Simulation summary

Compound  Space group  Case  Method  Mean density of states in a window of roughly ±0.2 eV centred on EF [states/eV per atom]  Spin polarisation near the Fermi level [%]  max. atomic spin moment ms [μB]
Fe2Co2PtNi(10-10) surface  P-3m1  10.5 Å slab  WC  0.767  -52.49  2.888